Calculated properties

scheelite-type barium tungsten oxide (I4₁/a), (001) face, 6.5 Å thin film / PW91 (remark: doubtful: it includes the strain energy of another functional's geometry) / surface energy 0.33 J/m2